PET-OMat-S (machine-learned potential) gives MnRh5Ga6 (space group Immm) a formation enthalpy of -0.6 eV per atom. PBEsol predicts that SrZn5 (space group F-43m) has a formation enthalpy of 0.0 eV per atom. WC predicts that ordered VZr0.5Ti0.5Si2 (space group Pm, no. 6) (remark: doubtful: it includes the strain energy of another functional's geometry) has a formation enthalpy of -0.6 eV per atom. r2SCAN predicts that Cd5Zn2Se3Te4 (space group R3m, no. 160) has a formation enthalpy of -0.6 eV per atom. HSE06 predicts that TaRh (space group R-3m, no. 166) has a formation enthalpy of -0.3 eV per atom. PET-OMAD-S (machine-learned potential) gives ordered MgS0.4Se0.2Te0.4 (space group Cm, no. 8) a formation enthalpy of -1.1 eV per atom. r2SCAN gives Ag2GeSTe2 (space group Cmc21, no. 36) a formation enthalpy of -0.1 eV per atom. LDA gives CdSe (space group P63/mmc, no. 194) (started as NiAs type) a formation enthalpy of -0.5 eV per atom. Measurements on CdSe (α, P63mc) find a formation enthalpy of -141.9 kJ/mol (298.15 K, from vapour pressure at 813-1013 K, Knudsen effusion). PBEsol gives Mn5Ge (space group R32, no. 155) (remark: not the ground state) a formation enthalpy of 0.0 eV per atom. LDA predicts that HfTaNbN3 (space group P3m1, no. 156) (remark: doubtful: it includes the strain energy of another functional's geometry) has a formation enthalpy of -1.9 eV per atom. PBEsol gives InGa6As5Sb2 (space group Imm2, no. 44) a formation enthalpy of -0.2 eV per atom. PBEsol gives ScPt2Au (space group P4/mmm, no. 123) a formation enthalpy of -0.9 eV per atom. r2SCAN gives Sn4Ge2S3Te3 (space group Pm, no. 6) (remark: doubtful: it includes the strain energy of another functional's geometry) a formation enthalpy of -0.2 eV per atom. WC predicts that La2AgAuGa4 (space group Amm2, no. 38) (remark: doubtful: it includes the strain energy of another functional's geometry) has a formation enthalpy of -0.6 eV per atom. r2SCAN predicts that Cs2CeI6 (space group P-3m1, no. 164) has a formation enthalpy of -1.7 eV per atom. LAK gives Hf3Sb4 (space group I4/mmm, no. 139) (remark: doubtful: it includes the strain energy of another functional's geometry) a formation enthalpy of -0.3 eV per atom.